compound	system	functional	remark	result
protolytic equilibrium [Ta(C2H3O2)(OH)4(H2O)] ⇌ [Ta(C2H3O2)(OH)5]⁻ + H⁺ in aqueous medium	ligand, in any protonation state: acetate	r²SCAN-D4/SMD//B3LYP-D4 with no outer waters and a literature proton hydration energy	the same calculation in ωB97M-V/SMD missed its lab check; the method's mean absolute error on like measurements is 4.0 log units	pKa value at 25 °C 6.7
solution-phase equilibrium [Hg(OH)(H2O)3]⁺ ⇄ [Hg(OH)2(H2O)] + H⁺ + H2O (solvent: water)	-	r²SCAN-D4/SMD//B3LYP-D4 with 12 explicit outer waters	the same calculation in ωB97M-V/SMD missed its lab check; the method's mean absolute error on like measurements is 2.6 log units	pKa value at 25 °C 2.0
the aqueous equilibrium [In(C2HO4)(H2O)6]²⁺ ⇌ [In(C2O4)(H2O)4]⁺ + 2 H2O + H⁺	ligand, in any protonation state: oxalate	r²SCAN-D4/SMD//B3LYP-D4 with no outer waters and a literature proton hydration energy	the same calculation in ωB97M-V/SMD missed its lab check; the method's mean absolute error on like measurements is 4.0 log units	pKa value at 25 °C -7.5
the aqueous equilibrium [MoO2(C4H5O6)(OH)(H2O)] ⇌ [MoO2(C4H4O6)(OH)(H2O)]⁻ + H⁺	ligand, in any protonation state: L-tartrate	ωB97M-V/SMD//B3LYP-D4 with 12 explicit outer waters plus a DLPNO-CCSD(T) correction found without them	the same calculation in ωB97M-V/SMD missed its lab check; the method's mean absolute error on like measurements is 1.9 log units	pKa value at 25 °C 5.2
the aqueous equilibrium [In(C3H3O4)(H2O)5]²⁺ ⇌ [In(C3H2O4)(H2O)4]⁺ + H2O + H⁺	ligand, in any protonation state: malonate	PBE0-D3(BJ)/SMD//B3LYP-D4 with 12 explicit outer waters	the same calculation in ωB97M-V/SMD missed its lab check; the method's mean absolute error on like measurements is 2.2 log units	pKa value at 25 °C -0.8
loss of H⁺ from the monoanion C2H3O3⁻ to form the dianion C2H2O3²⁻ in water	ligand, in any protonation state: glycolate	PBE0-D3(BJ)/SMD//B3LYP-D4 with 12 explicit outer waters	the method's mean absolute error on like measurements is 1.6 log units	pKa value at 25 °C 13.4
ionization of the monoanion [NbOF4(H2O)]⁻ to the dianion [NbOF4(OH)]²⁻ and H⁺ in aqueous media	-	ωB97M-V/SMD//B3LYP-D4 with no outer waters and a literature proton hydration energy	this method missed its lab check; the method's mean absolute error on like measurements is 4.1 log units	pKa value at 25 °C 9.0; ΔrG⦵(25 °C) 51.3 kJ/mol
aqueous-phase deprotonation [Cu(H2O)6]³⁺ → [Cu(OH)(H2O)5]²⁺ + H⁺	-	ωB97M-V/SMD//B3LYP-D4 with no outer waters and a literature proton hydration energy	this method missed its lab check; the method's mean absolute error on like measurements is 4.1 log units; a ligand is largely a radical, so the oxidation state is only formal	pKa value at 25 °C -16.6; ΔrG⦵(25 °C) -95.0 kJ/mol
ionization of [Zn(H2O)6]²⁺ in water to H⁺ and the conjugate base [Zn(OH)(H2O)5]⁺	-	PBE0-D3(BJ)/SMD//B3LYP-D4 with no outer waters and a literature proton hydration energy	the same calculation in ωB97M-V/SMD missed its lab check; the method's mean absolute error on like measurements is 4.1 log units	pKa value at 25 °C 10.6
the aqueous equilibrium [Ru(C2H4NO2)(H2O)4]²⁺ ⇌ [Ru(C2H4NO2)(OH)(H2O)3]⁺ + H⁺	ligand, in any protonation state: glycinate	r²SCAN-D4/SMD//B3LYP-D4 with no outer waters and a literature proton hydration energy	the same calculation in ωB97M-V/SMD missed its lab check; the method's mean absolute error on like measurements is 4.0 log units	pKa value at 25 °C -2.8
the aqueous equilibrium [Bi(OH)(H2O)5]²⁺ ⇌ [Bi(OH)2(H2O)4]⁺ + H⁺	-	ωB97M-V/SMD//B3LYP-D4 with 12 explicit outer waters plus a DLPNO-CCSD(T) correction found without them	the same calculation in ωB97M-V/SMD missed its lab check; the method's mean absolute error on like measurements is 1.9 log units	pKa value at 25 °C 1.9
the aqueous equilibrium C3H6NO3⁻ ⇌ C3H5NO3²⁻ + H⁺	ligand, in any protonation state: L-serinate	r²SCAN-D4/SMD//B3LYP-D4 with 12 explicit outer waters	the method's mean absolute error on like measurements is 2.0 log units	pKa value at 25 °C 12.6
the aqueous equilibrium [WO2(C2H4NO2)(OH)2]⁻ ⇌ [WO3(C2H4NO2)(OH)]²⁻ + H⁺	ligand, in any protonation state: glycinate	ωB97M-V/SMD//B3LYP-D4 with 12 explicit outer waters plus a DLPNO-CCSD(T) correction found without them	the same calculation in ωB97M-V/SMD missed its lab check; the method's mean absolute error on like measurements is 1.9 log units	pKa value at 25 °C 8.8
the aqueous equilibrium [WO2(O2)(OH)]⁻ ⇌ [WO3(O2)]²⁻ + H⁺	ligand, in any protonation state: peroxide	ωB97M-V/C-PCM//B3LYP-D4 with no outer waters and a literature proton hydration energy	the same calculation in ωB97M-V/SMD missed its lab check	pKa value at 25 °C 13.6
protolytic equilibrium [NbO(C6H5O2)(OH)2(H2O)] ⇌ [NbO(C6H4O2)(OH)2(H2O)]⁻ + H⁺ in aqueous medium	ligand, in any protonation state: catecholate	LC-ωPBE-D3(BJ)/SMD//B3LYP-D4 with no outer waters and a literature proton hydration energy	the same calculation in ωB97M-V/SMD missed its lab check; the method's mean absolute error on like measurements is 4.1 log units	pKa value at 25 °C 2.1
loss of H⁺ from the monoanion C6H8NO6⁻ to form the dianion C6H7NO6²⁻ in water	ligand, in any protonation state: nitrilotriacetate	ωB97M-V/SMD//B3LYP-D4 with no outer waters and a literature proton hydration energy	this method missed its lab check; the method's mean absolute error on like measurements is 3.0 log units	pKa value at 25 °C 2.7; ΔrG⦵(25 °C) 15.6 kJ/mol
loss of H⁺ from the C6H16NO3⁺ cation to give neutral C6H15NO3 in water	ligand, in any protonation state: triethanolamine	LC-ωPBE-D3(BJ)/SMD//B3LYP-D4 with no outer waters and a literature proton hydration energy	the same calculation in ωB97M-V/SMD missed its lab check; the method's mean absolute error on like measurements is 3.8 log units	pKa value at 25 °C 11.8
the aqueous equilibrium [GeCl(OH)3] + H2O ⇌ [GeCl(OH)4]⁻ + H⁺	-	LC-ωPBE-D3(BJ)/SMD//B3LYP-D4 with no outer waters and a literature proton hydration energy	the same calculation in ωB97M-V/SMD missed its lab check; the method's mean absolute error on like measurements is 4.1 log units	pKa value at 25 °C 6.7
protolytic equilibrium [In(C6H5O7)(H2O)3] ⇌ [In(C6H5O7)(OH)(H2O)2]⁻ + H⁺ in aqueous medium	ligand, in any protonation state: citrate	PBE0-D3(BJ)/SMD//B3LYP-D4 with no outer waters and a literature proton hydration energy	the same calculation in ωB97M-V/SMD missed its lab check; the method's mean absolute error on like measurements is 4.1 log units	pKa value at 25 °C 5.7
the aqueous equilibrium C7H6N2 ⇌ C7H5N2⁻ + H⁺	ligand, in any protonation state: benzimidazole	ωB97M-V/C-PCM//B3LYP-D4 with no outer waters and a literature proton hydration energy	the same calculation in ωB97M-V/SMD missed its lab check	pKa value at 25 °C 16.0
ionization of the monoanion [MoO2(C4H4O6)(OH)(H2O)]⁻ to the dianion [MoO2(C4H3O6)(OH)(H2O)]²⁻ and H⁺ in aqueous media	ligand, in any protonation state: L-tartrate	LC-ωPBE-D3(BJ)/SMD//B3LYP-D4 with no outer waters and a literature proton hydration energy	the same calculation in ωB97M-V/SMD missed its lab check; the method's mean absolute error on like measurements is 4.1 log units	pKa value at 25 °C 4.1
loss of H⁺ from the NH4⁺ cation to give neutral NH3 in water	-	PBE0-D3(BJ)/SMD//B3LYP-D4 with 12 explicit outer waters	the method's mean absolute error on like measurements is 1.6 log units	pKa value at 25 °C 6.9
ionization of [Fe(C6H5N3)(H2O)5]²⁺ in water to H⁺ and the conjugate base [Fe(C6H4N3)(H2O)5]⁺	ligand, in any protonation state: benzotriazole	PBE0-D3(BJ)/SMD//B3LYP-D4 with no outer waters and a literature proton hydration energy	the same calculation in ωB97M-V/SMD missed its lab check; the method's mean absolute error on like measurements is 4.1 log units	pKa value at 25 °C 7.0
ionization of [Ru(C3H4N2)(H2O)5]²⁺ in water to H⁺ and the conjugate base [Ru(C3H4N2)(OH)(H2O)4]⁺	ligand, in any protonation state: pyrazole	ωB97M-V/C-PCM//B3LYP-D4 with no outer waters and a literature proton hydration energy	the same calculation in ωB97M-V/SMD missed its lab check	pKa value at 25 °C 6.3
dissociation step [Sr(OH)(H2O)7]⁺ = [Sr(OH)2(H2O)6] + H⁺ (aqueous)	-	ωB97M-V/SMD//B3LYP-D4 with 12 explicit outer waters	this method missed its lab check; the method's mean absolute error on like measurements is 1.6 log units	pKa value at 25 °C 13.1; ΔrG⦵(25 °C) 74.6 kJ/mol
dissociation step [NiF(H2O)5]⁺ = [NiF(OH)(H2O)4] + H⁺ (aqueous)	-	ωB97M-V/SMD//B3LYP-D4 with no outer waters and a literature proton hydration energy	this method missed its lab check; the method's mean absolute error on like measurements is 4.1 log units	pKa value at 25 °C 10.9; ΔrG⦵(25 °C) 62.3 kJ/mol
protolytic equilibrium [Co(SO4)(H2O)5] ⇌ [Co(SO4)(OH)(H2O)4]⁻ + H⁺ in aqueous medium	ligand, in any protonation state: sulfate	r²SCAN-D4/SMD//B3LYP-D4 with no outer waters and a literature proton hydration energy	the same calculation in ωB97M-V/SMD missed its lab check; the method's mean absolute error on like measurements is 4.0 log units	pKa value at 25 °C 11.4
dissociation step [Ni(OH)2(H2O)4]⁺ = [Ni(OH)3(H2O)3] + H⁺ (aqueous)	-	PBE0-D3(BJ)/SMD//B3LYP-D4 with 12 explicit outer waters	the same calculation in ωB97M-V/SMD missed its lab check; the method's mean absolute error on like measurements is 2.2 log units	pKa value at 25 °C 2.9
protolytic equilibrium [As(OH)3] ⇌ [AsO(OH)2]⁻ + H⁺ in aqueous medium	-	LC-ωPBE-D3(BJ)/SMD//B3LYP-D4 with no outer waters and a literature proton hydration energy	the same calculation in ωB97M-V/SMD missed its lab check; the method's mean absolute error on like measurements is 4.1 log units	pKa value at 25 °C 15.6
protolytic equilibrium [NiCl2(H2O)4] ⇌ [NiCl2(OH)(H2O)3]⁻ + H⁺ in aqueous medium	-	r²SCAN-D4/SMD//B3LYP-D4 with no outer waters and a literature proton hydration energy	the same calculation in ωB97M-V/SMD missed its lab check; the method's mean absolute error on like measurements is 4.0 log units	pKa value at 25 °C 14.4
protolytic equilibrium [Zr(OH)4(H2O)2] ⇌ [Zr(OH)5(H2O)]⁻ + H⁺ in aqueous medium	-	ωB97M-V/SMD//B3LYP-D4 with no outer waters and a literature proton hydration energy	this method missed its lab check; the method's mean absolute error on like measurements is 4.1 log units	pKa value at 25 °C 9.0; ΔrG⦵(25 °C) 51.6 kJ/mol
conversion of [Zn(C4H4O6)(H2O)5] to [Zn(C4H4O6)(OH)(H2O)3]⁻ in water by H⁺ dissociation coupled with H2O elimination	ligand, in any protonation state: L-tartrate	r²SCAN-D4/SMD//B3LYP-D4 with no outer waters and a literature proton hydration energy	the same calculation in ωB97M-V/SMD missed its lab check; the method's mean absolute error on like measurements is 4.0 log units	pKa value at 25 °C 12.4